Relaxed structures from a DFT study of the etch step (*Ge)2(*GeBr)GeBr + H2O(g) + H2O(g) → (*Ge)2(*GeBr)Ge(OH) + HBr(g) + H2O(g) (H2O replacing Br, with a second H2O as the proton's relay) on Ge(100)-(2×1), with one Br on each dimer atom

They can include metastable forms, forms that only their symmetry keeps from distorting, and reference structures, such as a clean host or a free molecule. Many lattices were held, and may come from another functional. Learned potentials proposed many of the starting structures, and made any amorphous part.

A slab (8 Br, 56 Ge, 20 H and 2 O atoms), relaxed in r2SCAN+rVV10 with the first 32 atoms held:
86
Lattice="11.3135 0 0 0 11.3135 0 0 0 27.5" pbc="T T F"
H 3.677 0.849 6.007
H 9.331 0.846 6
H 4.808 1.98 6.007
H 10.467 1.982 6
H 0.846 3.674 6
H 6.505 3.677 6.007
H 1.982 4.811 6
H 7.637 4.808 6.007
H 3.674 6.503 6
H 9.334 6.505 6.007
H 4.811 7.639 6
H 10.465 7.637 6.007
H 0.849 9.334 6.007
H 6.503 9.331 6
H 1.98 10.465 6.007
H 7.639 10.467 6
Ge 2.828 0 6.937
Ge 8.485 0 6.937
Ge 0 2.828 6.937
Ge 5.657 2.828 6.937
Ge 2.828 5.657 6.937
Ge 8.485 5.657 6.937
Ge 0 8.485 6.937
Ge 5.657 8.485 6.937
Ge 1.414 1.414 8.352
Ge 7.071 1.414 8.352
Ge 4.243 4.243 8.352
Ge 9.899 4.243 8.352
Ge 1.414 7.071 8.352
Ge 7.071 7.071 8.352
Ge 4.243 9.899 8.352
Ge 9.899 9.899 8.352
Ge 11.293 0.02 9.761
Ge 2.811 2.847 9.76
Ge 8.503 2.81 9.765
Ge 0.018 5.639 9.765
Ge 5.638 5.677 9.762
Ge 2.847 8.466 9.766
Ge 8.466 8.504 9.76
Ge 5.677 11.294 9.765
Ge 4.245 1.421 11.105
Ge 7.071 4.245 11.106
Ge 9.891 7.069 11.105
Ge 1.411 9.901 11.104
Ge 1.419 4.242 11.248
Ge 9.9 1.412 11.252
Ge 4.245 7.07 11.254
Ge 7.073 9.894 11.251
Ge 2.828 0.006 12.476
Ge 5.654 2.838 12.489
Ge 8.475 5.663 12.492
Ge 11.302 8.488 12.479
Ge 0.005 2.828 12.703
Ge 2.836 5.65 12.71
Ge 5.665 8.478 12.714
Ge 8.485 11.31 12.709
Ge 1.474 1.352 14.028
Ge 7.01 1.475 14.02
Ge 9.846 4.308 14.017
Ge 1.351 7.132 14.008
Ge 9.958 9.837 14.039
Ge 4.192 9.971 14.011
Ge 4.318 4.195 14.051
Ge 7.122 6.998 14.06
Ge 2.318 9.006 15.248
Ge 5.142 0.523 15.288
Ge 3.354 2.304 15.271
Ge 7.989 3.334 15.273
Ge 6.199 5.112 15.346
Ge 10.8 6.182 15.282
Ge 9.004 7.959 15.297
Ge 0.53 10.784 15.287
O 5.78 5.518 17.038
Br 8.616 2.766 17.418
Br 2.926 8.424 17.396
Br 5.678 0.016 17.468
Br 2.813 2.796 17.468
Br 0.038 5.655 17.469
Br 8.419 8.437 17.474
Br 0.015 11.256 17.483
H 6.151 4.882 17.687
H 4.339 5.939 18.175
H 3.014 5.386 18.736
O 3.844 5.799 19.01
H 4.744 4.768 19.572
Br 5.877 3.779 19.871

A slab (8 Br, 56 Ge, 20 H and 2 O atoms), relaxed in r2SCAN+rVV10 with the first 32 atoms held:
86
Lattice="11.3135 0 0 0 11.3135 0 0 0 27.5" pbc="T T F"
H 3.677 0.849 6.007
H 9.331 0.846 6
H 4.808 1.98 6.007
H 10.467 1.982 6
H 0.846 3.674 6
H 6.505 3.677 6.007
H 1.982 4.811 6
H 7.637 4.808 6.007
H 3.674 6.503 6
H 9.334 6.505 6.007
H 4.811 7.639 6
H 10.465 7.637 6.007
H 0.849 9.334 6.007
H 6.503 9.331 6
H 1.98 10.465 6.007
H 7.639 10.467 6
Ge 2.828 0 6.937
Ge 8.485 0 6.937
Ge 0 2.828 6.937
Ge 5.657 2.828 6.937
Ge 2.828 5.657 6.937
Ge 8.485 5.657 6.937
Ge 0 8.485 6.937
Ge 5.657 8.485 6.937
Ge 1.414 1.414 8.352
Ge 7.071 1.414 8.352
Ge 4.243 4.243 8.352
Ge 9.899 4.243 8.352
Ge 1.414 7.071 8.352
Ge 7.071 7.071 8.352
Ge 4.243 9.899 8.352
Ge 9.899 9.899 8.352
Ge 11.296 0.02 9.766
Ge 8.506 2.808 9.764
Ge 2.797 2.853 9.763
Ge 0.02 5.638 9.763
Ge 5.636 5.679 9.761
Ge 2.849 8.466 9.767
Ge 8.468 8.506 9.764
Ge 5.676 11.287 9.761
Ge 4.23 1.405 11.085
Ge 7.074 4.246 11.099
Ge 9.912 7.083 11.101
Ge 1.414 9.898 11.11
Ge 9.899 1.413 11.257
Ge 1.405 4.245 11.261
Ge 4.248 7.074 11.258
Ge 7.073 9.894 11.258
Ge 5.644 2.818 12.442
Ge 8.5 5.669 12.466
Ge 0.004 8.495 12.499
Ge 2.828 11.312 12.49
Ge 8.484 0 12.717
Ge 11.299 2.835 12.728
Ge 2.827 5.659 12.711
Ge 5.67 8.474 12.725
Ge 1.467 1.355 14.039
Ge 7.008 1.508 13.993
Ge 4.323 4.175 13.989
Ge 9.811 4.321 14.034
Ge 7.156 6.99 14.033
Ge 1.356 7.13 14.043
Ge 4.188 9.953 14.038
Ge 9.956 9.838 14.051
Ge 5.144 0.537 15.254
Ge 3.361 2.316 15.258
Ge 7.963 3.342 15.312
Ge 6.151 5.145 15.292
Ge 10.788 6.186 15.296
Ge 8.998 7.974 15.325
Ge 2.307 9.012 15.295
Ge 0.529 10.79 15.303
Br 8.981 2.173 17.051
Br 5.08 6.135 17.088
Br 0.172 5.619 17.443
Br 2.837 2.838 17.466
O 8.171 5.317 17.502
Br 2.735 8.616 17.531
Br 8.468 8.684 17.451
Br 5.654 11.31 17.459
Br 0.19 11.22 17.552
H 9.042 5.182 17.897
H 7.568 4.713 17.974
H 6.375 2.422 18.294
O 6.247 3.38 18.301
H 5.289 3.508 18.313

A slab (8 Br, 56 Ge, 20 H and 2 O atoms), relaxed in r2SCAN+rVV10 with the first 32 atoms held:
86
Lattice="11.3135 0 0 0 11.3135 0 0 0 27.5" pbc="T T F"
H 3.677 0.849 6.007
H 9.331 0.846 6
H 4.808 1.98 6.007
H 10.467 1.982 6
H 0.846 3.674 6
H 6.505 3.677 6.007
H 1.982 4.811 6
H 7.637 4.808 6.007
H 3.674 6.503 6
H 9.334 6.505 6.007
H 4.811 7.639 6
H 10.465 7.637 6.007
H 0.849 9.334 6.007
H 6.503 9.331 6
H 1.98 10.465 6.007
H 7.639 10.467 6
Ge 2.828 0 6.937
Ge 8.485 0 6.937
Ge 0 2.828 6.937
Ge 5.657 2.828 6.937
Ge 2.828 5.657 6.937
Ge 8.485 5.657 6.937
Ge 0 8.485 6.937
Ge 5.657 8.485 6.937
Ge 1.414 1.414 8.352
Ge 7.071 1.414 8.352
Ge 4.243 4.243 8.352
Ge 9.899 4.243 8.352
Ge 1.414 7.071 8.352
Ge 7.071 7.071 8.352
Ge 4.243 9.899 8.352
Ge 9.899 9.899 8.352
Ge 11.296 0.018 9.763
Ge 8.506 2.807 9.765
Ge 2.807 2.851 9.764
Ge 0.018 5.638 9.764
Ge 5.635 5.679 9.762
Ge 2.848 8.464 9.766
Ge 8.467 8.506 9.763
Ge 5.675 11.294 9.763
Ge 4.241 1.416 11.102
Ge 7.072 4.244 11.102
Ge 9.896 7.073 11.102
Ge 1.41 9.894 11.105
Ge 9.904 1.413 11.254
Ge 1.415 4.246 11.255
Ge 4.246 7.074 11.256
Ge 7.07 9.896 11.254
Ge 2.825 0.002 12.477
Ge 5.653 2.832 12.478
Ge 8.484 5.66 12.481
Ge 11.308 8.485 12.484
Ge 8.481 0.002 12.709
Ge 0.001 2.831 12.711
Ge 2.828 5.662 12.716
Ge 5.656 8.486 12.717
Ge 1.474 1.352 14.029
Ge 7.013 1.488 14.019
Ge 4.309 4.186 14.032
Ge 9.837 4.309 14.021
Ge 7.135 7.012 14.035
Ge 1.346 7.135 14.032
Ge 9.962 9.843 14.03
Ge 4.172 9.962 14.026
Ge 5.138 0.523 15.27
Ge 3.354 2.306 15.279
Ge 7.982 3.343 15.289
Ge 6.197 5.123 15.283
Ge 10.788 6.177 15.289
Ge 9.01 7.97 15.29
Ge 2.298 9.012 15.287
Ge 0.515 10.801 15.297
Br 8.461 2.718 17.445
Br 11.282 0.042 17.466
Br 2.825 2.836 17.47
Br 11.302 5.597 17.457
Br 5.652 5.661 17.47
Br 2.835 8.441 17.453
Br 8.471 8.505 17.472
Br 5.644 11.266 17.454
H 5.119 2.282 19.177
H 6.049 3.479 19.256
H 8.135 0.418 19.808
O 5.763 2.706 19.759
H 7.343 1.708 20.05
O 8.241 1.331 20.09

A slab (8 Br, 56 Ge, 20 H and 2 O atoms), relaxed in r2SCAN+rVV10 with the first 32 atoms held:
86
Lattice="11.3135 0 0 0 11.3135 0 0 0 27.5" pbc="T T F"
H 3.677 0.849 6.007
H 9.331 0.846 6
H 4.808 1.98 6.007
H 10.467 1.982 6
H 0.846 3.674 6
H 6.505 3.677 6.007
H 1.982 4.811 6
H 7.637 4.808 6.007
H 3.674 6.503 6
H 9.334 6.505 6.007
H 4.811 7.639 6
H 10.465 7.637 6.007
H 0.849 9.334 6.007
H 6.503 9.331 6
H 1.98 10.465 6.007
H 7.639 10.467 6
Ge 2.828 0 6.937
Ge 8.485 0 6.937
Ge 0 2.828 6.937
Ge 5.657 2.828 6.937
Ge 2.828 5.657 6.937
Ge 8.485 5.657 6.937
Ge 0 8.485 6.937
Ge 5.657 8.485 6.937
Ge 1.414 1.414 8.352
Ge 7.071 1.414 8.352
Ge 4.243 4.243 8.352
Ge 9.899 4.243 8.352
Ge 1.414 7.071 8.352
Ge 7.071 7.071 8.352
Ge 4.243 9.899 8.352
Ge 9.899 9.899 8.352
Ge 11.293 0.019 9.762
Ge 2.809 2.849 9.765
Ge 8.504 2.809 9.764
Ge 0.021 5.636 9.762
Ge 5.636 5.678 9.762
Ge 2.848 8.465 9.764
Ge 8.468 8.503 9.764
Ge 5.677 11.294 9.763
Ge 4.244 1.417 11.104
Ge 7.068 4.243 11.102
Ge 9.902 7.07 11.104
Ge 1.413 9.898 11.101
Ge 9.9 1.414 11.252
Ge 1.414 4.243 11.256
Ge 4.244 7.072 11.254
Ge 7.072 9.899 11.253
Ge 2.827 0.001 12.475
Ge 5.655 2.832 12.486
Ge 8.483 5.657 12.478
Ge 0.002 8.484 12.485
Ge 8.486 0 12.711
Ge 11.312 2.828 12.712
Ge 2.829 5.658 12.714
Ge 5.657 8.486 12.713
Ge 1.473 1.347 14.025
Ge 7.008 1.476 14.027
Ge 4.308 4.189 14.038
Ge 9.831 4.303 14.026
Ge 7.132 7.005 14.026
Ge 1.356 7.134 14.035
Ge 9.962 9.838 14.028
Ge 4.173 9.961 14.021
Ge 5.136 0.515 15.284
Ge 3.354 2.299 15.27
Ge 7.96 3.347 15.288
Ge 6.183 5.138 15.301
Ge 10.782 6.184 15.275
Ge 8.999 7.969 15.287
Ge 2.312 9.005 15.295
Ge 0.524 10.785 15.29
Br 11.295 0 17.468
Br 2.771 2.793 17.459
Br 8.507 2.803 17.461
Br 11.292 5.632 17.467
Br 5.683 5.747 17.465
Br 2.95 8.512 17.453
Br 8.455 8.501 17.459
Br 5.669 11.299 17.46
H 2.288 5.997 18.789
H 3.32 4.918 19.064
O 2.817 5.615 19.503
H 4.001 6.93 19.914
O 4.649 7.66 19.945
H 4.656 7.942 20.864

A slab (7 Br, 56 Ge, 17 H and 1 O atoms), relaxed in r2SCAN+rVV10 with the first 32 atoms held:
81
Lattice="11.3135 0 0 0 11.3135 0 0 0 27.5" pbc="T T F"
H 3.677 0.849 6.007
H 9.331 0.846 6
H 4.808 1.98 6.007
H 10.467 1.982 6
H 0.846 3.674 6
H 6.505 3.677 6.007
H 1.982 4.811 6
H 7.637 4.808 6.007
H 3.674 6.503 6
H 9.334 6.505 6.007
H 4.811 7.639 6
H 10.465 7.637 6.007
H 0.849 9.334 6.007
H 6.503 9.331 6
H 1.98 10.465 6.007
H 7.639 10.467 6
Ge 2.828 0 6.937
Ge 8.485 0 6.937
Ge 0 2.828 6.937
Ge 5.657 2.828 6.937
Ge 2.828 5.657 6.937
Ge 8.485 5.657 6.937
Ge 0 8.485 6.937
Ge 5.657 8.485 6.937
Ge 1.414 1.414 8.352
Ge 7.071 1.414 8.352
Ge 4.243 4.243 8.352
Ge 9.899 4.243 8.352
Ge 1.414 7.071 8.352
Ge 7.071 7.071 8.352
Ge 4.243 9.899 8.352
Ge 9.899 9.899 8.352
Ge 11.292 0.022 9.762
Ge 2.808 2.846 9.763
Ge 8.506 2.807 9.764
Ge 0.02 5.634 9.764
Ge 5.637 5.677 9.76
Ge 2.845 8.468 9.764
Ge 8.468 8.504 9.763
Ge 5.679 11.294 9.763
Ge 4.246 1.417 11.103
Ge 7.073 4.243 11.099
Ge 9.897 7.068 11.103
Ge 1.411 9.904 11.103
Ge 4.243 7.072 11.247
Ge 9.9 1.413 11.258
Ge 1.408 4.233 11.255
Ge 7.081 9.905 11.253
Ge 2.825 0.008 12.479
Ge 5.662 2.831 12.479
Ge 8.484 5.653 12.482
Ge 11.307 8.488 12.479
Ge 8.493 0.004 12.728
Ge 11.308 2.82 12.73
Ge 2.833 5.644 12.695
Ge 5.668 8.484 12.697
Ge 7.01 1.49 14.038
Ge 4.314 4.187 14.019
Ge 9.821 4.299 14.041
Ge 7.126 7.001 14.02
Ge 1.345 7.113 13.999
Ge 4.195 9.968 14
Ge 1.477 1.339 14.052
Ge 9.972 9.834 14.052
Ge 2.348 8.961 15.243
Ge 5.133 0.524 15.281
Ge 3.358 2.319 15.278
Ge 7.939 3.37 15.314
Ge 6.159 5.154 15.32
Ge 10.789 6.177 15.282
Ge 8.995 7.953 15.281
Ge 0.555 10.754 15.316
O 5.783 5.529 17.015
H 5.106 6.218 17.095
Br 3.069 8.243 17.341
Br 8.514 2.799 17.473
Br 2.875 2.917 17.454
Br 0.026 5.665 17.462
Br 8.401 8.432 17.459
Br 0.053 11.26 17.509
Br 5.664 11.29 17.457

A slab (7 Br, 56 Ge, 17 H and 1 O atoms), relaxed in r2SCAN+rVV10 with the first 32 atoms held:
81
Lattice="11.3135 0 0 0 11.3135 0 0 0 27.5" pbc="T T F"
H 3.677 0.849 6.007
H 9.331 0.846 6
H 4.808 1.98 6.007
H 10.467 1.982 6
H 0.846 3.674 6
H 6.505 3.677 6.007
H 1.982 4.811 6
H 7.637 4.808 6.007
H 3.674 6.503 6
H 9.334 6.505 6.007
H 4.811 7.639 6
H 10.465 7.637 6.007
H 0.849 9.334 6.007
H 6.503 9.331 6
H 1.98 10.465 6.007
H 7.639 10.467 6
Ge 2.828 0 6.937
Ge 8.485 0 6.937
Ge 0 2.828 6.937
Ge 5.657 2.828 6.937
Ge 2.828 5.657 6.937
Ge 8.485 5.657 6.937
Ge 0 8.485 6.937
Ge 5.657 8.485 6.937
Ge 1.414 1.414 8.352
Ge 7.071 1.414 8.352
Ge 4.243 4.243 8.352
Ge 9.899 4.243 8.352
Ge 1.414 7.071 8.352
Ge 7.071 7.071 8.352
Ge 4.243 9.899 8.352
Ge 9.899 9.899 8.352
Ge 11.292 0.021 9.763
Ge 2.808 2.848 9.763
Ge 8.507 2.807 9.763
Ge 0.016 5.636 9.765
Ge 5.636 5.679 9.761
Ge 2.846 8.467 9.766
Ge 8.468 8.505 9.763
Ge 5.677 11.294 9.763
Ge 4.247 1.418 11.103
Ge 7.076 4.244 11.097
Ge 9.894 7.071 11.105
Ge 1.408 9.901 11.105
Ge 9.899 1.413 11.257
Ge 1.408 4.236 11.252
Ge 4.248 7.078 11.251
Ge 7.078 9.901 11.253
Ge 2.825 0.009 12.478
Ge 5.668 2.829 12.475
Ge 8.48 5.658 12.485
Ge 11.305 8.49 12.483
Ge 8.49 0.002 12.725
Ge 11.307 2.823 12.723
Ge 2.831 5.65 12.693
Ge 5.669 8.486 12.706
Ge 1.471 1.342 14.046
Ge 7.012 1.486 14.037
Ge 4.31 4.183 14.008
Ge 9.822 4.3 14.035
Ge 7.12 6.998 14.036
Ge 1.343 7.115 14.004
Ge 4.189 9.968 14.005
Ge 9.967 9.833 14.054
Ge 5.129 0.525 15.281
Ge 3.355 2.32 15.268
Ge 7.944 3.366 15.305
Ge 6.151 5.138 15.317
Ge 10.781 6.18 15.278
Ge 8.991 7.958 15.288
Ge 2.338 8.968 15.251
Ge 0.55 10.761 15.311
O 5.794 5.536 17.012
H 4.865 5.759 17.151
Br 2.887 2.98 17.438
Br 3.012 8.28 17.365
Br 8.506 2.798 17.469
Br 0.012 5.651 17.456
Br 8.424 8.454 17.469
Br 0.066 11.293 17.502
Br 5.649 11.283 17.457

A slab (7 Br, 56 Ge, 17 H and 1 O atoms), relaxed in r2SCAN+rVV10 with the first 32 atoms held:
81
Lattice="11.3135 0 0 0 11.3135 0 0 0 27.5" pbc="T T F"
H 3.677 0.848 6.007
H 9.331 0.846 6
H 4.808 1.98 6.007
H 10.467 1.982 6
H 0.846 3.674 6
H 6.505 3.677 6.007
H 1.982 4.811 6
H 7.637 4.808 6.007
H 3.674 6.503 6
H 9.334 6.505 6.007
H 4.811 7.639 6
H 10.465 7.637 6.007
H 0.848 9.334 6.007
H 6.503 9.331 6
H 1.98 10.465 6.007
H 7.639 10.467 6
Ge 2.828 0 6.937
Ge 8.485 0 6.937
Ge 0 2.828 6.937
Ge 5.657 2.828 6.937
Ge 2.828 5.657 6.937
Ge 8.485 5.657 6.937
Ge 0 8.485 6.937
Ge 5.657 8.485 6.937
Ge 1.414 1.414 8.352
Ge 7.071 1.414 8.352
Ge 4.243 4.243 8.352
Ge 9.899 4.243 8.352
Ge 1.414 7.071 8.352
Ge 7.071 7.071 8.352
Ge 4.243 9.899 8.352
Ge 9.899 9.899 8.352
Ge 11.294 0.02 9.765
Ge 2.807 2.85 9.764
Ge 8.51 2.806 9.763
Ge 0.013 5.639 9.765
Ge 5.638 5.678 9.762
Ge 2.846 8.469 9.768
Ge 8.467 8.504 9.766
Ge 5.677 11.291 9.764
Ge 4.244 1.413 11.102
Ge 7.079 4.245 11.098
Ge 9.894 7.071 11.115
Ge 1.412 9.903 11.114
Ge 9.903 1.413 11.259
Ge 1.406 4.241 11.251
Ge 4.245 7.074 11.252
Ge 7.074 9.898 11.257
Ge 2.828 0.01 12.493
Ge 5.672 2.821 12.467
Ge 8.478 5.655 12.496
Ge 11.311 8.486 12.494
Ge 11.31 2.83 12.724
Ge 2.824 5.655 12.697
Ge 5.664 8.482 12.715
Ge 8.492 11.311 12.72
Ge 7.022 1.483 14.032
Ge 4.312 4.178 13.986
Ge 9.825 4.297 14.044
Ge 7.123 7.002 14.049
Ge 1.353 7.125 14.029
Ge 4.184 9.959 14.025
Ge 1.471 1.353 14.055
Ge 9.964 9.834 14.052
Ge 5.147 0.517 15.279
Ge 3.38 2.317 15.262
Ge 7.934 3.372 15.302
Ge 6.136 5.146 15.303
Ge 10.791 6.173 15.291
Ge 9 7.955 15.3
Ge 2.323 8.99 15.288
Ge 0.535 10.779 15.309
O 5.68 5.645 16.947
H 5.077 5.005 17.353
Br 2.921 8.383 17.432
Br 0.028 0.035 17.488
Br 8.449 2.827 17.489
Br 3.025 3.024 17.454
Br 0.026 5.632 17.467
Br 8.421 8.447 17.477
Br 5.669 11.309 17.464

A slab (8 Br, 56 Ge, 20 H and 2 O atoms), relaxed in r2SCAN+rVV10 with the first 32 atoms held:
86
Lattice="11.3135 0 0 0 11.3135 0 0 0 27.5" pbc="T T F"
H 3.677 0.849 6.007
H 9.331 0.846 6
H 4.808 1.98 6.007
H 10.467 1.982 6
H 0.846 3.674 6
H 6.505 3.677 6.007
H 1.982 4.811 6
H 7.637 4.808 6.007
H 3.674 6.503 6
H 9.334 6.505 6.007
H 4.811 7.639 6
H 10.465 7.637 6.007
H 0.849 9.334 6.007
H 6.503 9.331 6
H 1.98 10.465 6.007
H 7.639 10.467 6
Ge 2.828 0 6.937
Ge 8.485 0 6.937
Ge 0 2.828 6.937
Ge 5.657 2.828 6.937
Ge 2.828 5.657 6.937
Ge 8.485 5.657 6.937
Ge 0 8.485 6.937
Ge 5.657 8.485 6.937
Ge 1.414 1.414 8.352
Ge 7.071 1.414 8.352
Ge 4.243 4.243 8.352
Ge 9.899 4.243 8.352
Ge 1.414 7.071 8.352
Ge 7.071 7.071 8.352
Ge 4.243 9.899 8.352
Ge 9.899 9.899 8.352
Ge 11.295 0.019 9.761
Ge 2.814 2.849 9.764
Ge 8.502 2.812 9.763
Ge 0.02 5.643 9.762
Ge 5.637 5.677 9.764
Ge 2.845 8.467 9.767
Ge 8.463 8.502 9.763
Ge 5.673 11.292 9.76
Ge 4.245 1.412 11.105
Ge 7.077 4.251 11.108
Ge 9.898 7.073 11.105
Ge 1.417 9.908 11.109
Ge 9.898 1.415 11.245
Ge 1.439 4.27 11.247
Ge 7.047 9.877 11.247
Ge 4.241 7.071 11.256
Ge 5.658 2.832 12.481
Ge 8.475 5.677 12.494
Ge 0.002 8.485 12.483
Ge 2.85 11.302 12.493
Ge 0.019 2.85 12.672
Ge 2.843 5.673 12.748
Ge 5.639 8.467 12.737
Ge 8.464 11.297 12.676
Ge 1.481 1.381 13.986
Ge 7.006 1.449 13.997
Ge 9.862 4.307 13.991
Ge 9.929 9.838 13.995
Ge 4.331 4.184 14.058
Ge 7.107 6.998 14.081
Ge 1.355 7.159 14.062
Ge 4.166 9.931 14.082
Ge 8.033 3.283 15.232
Ge 0.446 10.871 15.226
Ge 5.138 0.513 15.283
Ge 3.354 2.298 15.274
Ge 6.272 5.048 15.31
Ge 10.78 6.184 15.273
Ge 8.999 7.97 15.284
Ge 2.21 9.107 15.311
O 5.33 8.15 15.995
O 3.19 6.034 16.24
H 4.677 7.498 16.311
H 3.528 5.297 16.773
H 2.469 6.385 16.788
H 5.725 8.529 16.793
Br 11.192 0.132 17.386
Br 8.614 2.718 17.39
Br 5.703 0.019 17.478
Br 2.818 2.81 17.477
Br 11.287 5.663 17.48
Br 8.51 8.53 17.482
Br 6.015 5.323 17.619
Br 2.498 8.855 17.62

A slab (8 Br, 56 Ge, 20 H and 2 O atoms), relaxed in r2SCAN+rVV10 with the first 32 atoms held:
86
Lattice="11.3135 0 0 0 11.3135 0 0 0 27.5" pbc="T T F"
H 3.677 0.849 6.007
H 9.331 0.846 6
H 4.808 1.98 6.007
H 10.467 1.982 6
H 0.846 3.674 6
H 6.505 3.677 6.007
H 1.982 4.811 6
H 7.637 4.808 6.007
H 3.674 6.503 6
H 9.334 6.505 6.007
H 4.811 7.639 6
H 10.465 7.637 6.007
H 0.849 9.334 6.007
H 6.503 9.331 6
H 1.98 10.465 6.007
H 7.639 10.467 6
Ge 2.828 0 6.937
Ge 8.485 0 6.937
Ge 0 2.828 6.937
Ge 5.657 2.828 6.937
Ge 2.828 5.657 6.937
Ge 8.485 5.657 6.937
Ge 0 8.485 6.937
Ge 5.657 8.485 6.937
Ge 1.414 1.414 8.352
Ge 7.071 1.414 8.352
Ge 4.243 4.243 8.352
Ge 9.899 4.243 8.352
Ge 1.414 7.071 8.352
Ge 7.071 7.071 8.352
Ge 4.243 9.899 8.352
Ge 9.899 9.899 8.352
Ge 11.293 0.02 9.761
Ge 2.811 2.847 9.76
Ge 8.503 2.81 9.765
Ge 0.017 5.639 9.765
Ge 5.638 5.677 9.762
Ge 2.847 8.466 9.766
Ge 8.465 8.504 9.759
Ge 5.677 11.294 9.765
Ge 4.246 1.421 11.104
Ge 7.071 4.245 11.106
Ge 9.888 7.069 11.106
Ge 1.411 9.901 11.105
Ge 1.419 4.242 11.247
Ge 9.899 1.411 11.252
Ge 4.244 7.07 11.254
Ge 7.073 9.893 11.252
Ge 2.828 0.006 12.476
Ge 5.655 2.838 12.489
Ge 8.473 5.663 12.493
Ge 11.301 8.488 12.479
Ge 0.005 2.828 12.702
Ge 2.837 5.649 12.71
Ge 5.665 8.477 12.715
Ge 8.485 11.309 12.71
Ge 1.475 1.353 14.029
Ge 7.01 1.473 14.019
Ge 9.846 4.308 14.016
Ge 1.351 7.132 14.006
Ge 9.958 9.837 14.04
Ge 4.192 9.971 14.011
Ge 4.32 4.196 14.051
Ge 7.121 6.996 14.064
Ge 2.319 9.006 15.245
Ge 5.142 0.523 15.289
Ge 3.356 2.307 15.272
Ge 7.992 3.331 15.272
Ge 6.203 5.106 15.349
Ge 10.802 6.18 15.282
Ge 9.006 7.957 15.297
Ge 0.531 10.784 15.287
O 5.793 5.5 17.047
Br 8.619 2.769 17.419
Br 2.931 8.414 17.389
Br 5.678 0.017 17.469
Br 2.828 2.802 17.471
Br 0.042 5.649 17.466
Br 8.425 8.436 17.475
Br 0.019 11.256 17.483
H 6.161 4.854 17.686
H 4.366 5.93 18.192
H 3.025 5.435 18.768
O 3.876 5.811 19.031
H 4.761 4.743 19.591
Br 5.871 3.737 19.877

A slab (8 Br, 56 Ge, 20 H and 2 O atoms), relaxed in r2SCAN+rVV10 with the first 32 atoms held:
86
Lattice="11.3135 0 0 0 11.3135 0 0 0 27.5" pbc="T T F"
H 3.677 0.849 6.007
H 9.331 0.846 6
H 4.808 1.98 6.007
H 10.467 1.982 6
H 0.846 3.674 6
H 6.505 3.677 6.007
H 1.982 4.811 6
H 7.637 4.808 6.007
H 3.674 6.503 6
H 9.334 6.505 6.007
H 4.811 7.639 6
H 10.465 7.637 6.007
H 0.849 9.334 6.007
H 6.503 9.331 6
H 1.98 10.465 6.007
H 7.639 10.467 6
Ge 2.828 0 6.937
Ge 8.485 0 6.937
Ge 0 2.828 6.937
Ge 5.657 2.828 6.937
Ge 2.828 5.657 6.937
Ge 8.485 5.657 6.937
Ge 0 8.485 6.937
Ge 5.657 8.485 6.937
Ge 1.414 1.414 8.352
Ge 7.071 1.414 8.352
Ge 4.243 4.243 8.352
Ge 9.899 4.243 8.352
Ge 1.414 7.071 8.352
Ge 7.071 7.071 8.352
Ge 4.243 9.899 8.352
Ge 9.899 9.899 8.352
Ge 11.297 0.017 9.762
Ge 2.814 2.845 9.764
Ge 8.502 2.811 9.765
Ge 0.022 5.637 9.76
Ge 5.637 5.678 9.763
Ge 2.847 8.466 9.765
Ge 8.466 8.502 9.762
Ge 5.673 11.295 9.761
Ge 4.245 1.414 11.11
Ge 7.065 4.242 11.107
Ge 9.901 7.069 11.1
Ge 1.418 9.902 11.108
Ge 9.901 1.415 11.247
Ge 1.432 4.257 11.248
Ge 7.056 9.885 11.246
Ge 4.245 7.074 11.254
Ge 5.637 2.848 12.495
Ge 8.474 5.67 12.479
Ge 0.012 8.472 12.479
Ge 2.849 11.296 12.494
Ge 0.015 2.838 12.687
Ge 2.842 5.666 12.729
Ge 5.646 8.481 12.73
Ge 8.471 11.306 12.685
Ge 1.484 1.365 13.998
Ge 7.002 1.465 13.998
Ge 9.843 4.301 13.989
Ge 9.954 9.841 13.988
Ge 4.293 4.197 14.083
Ge 7.113 7.001 14.056
Ge 1.37 7.14 14.056
Ge 4.19 9.947 14.083
Ge 8.003 3.308 15.249
Ge 0.48 10.837 15.247
Ge 5.139 0.536 15.29
Ge 3.345 2.295 15.291
Ge 6.235 5.081 15.295
Ge 10.776 6.178 15.251
Ge 9.017 7.967 15.252
Ge 2.248 9.061 15.294
O 2.916 5.72 16.069
O 5.567 8.423 16.061
H 2.171 5.433 16.624
H 6.298 8.731 16.623
H 3.648 5.813 16.702
H 4.837 8.298 16.689
Br 11.213 0.069 17.414
Br 8.583 2.765 17.415
Br 5.72 0.141 17.501
Br 2.769 2.688 17.504
Br 11.213 5.623 17.476
Br 8.583 8.524 17.477
Br 5.842 5.449 17.573
Br 2.643 8.701 17.574
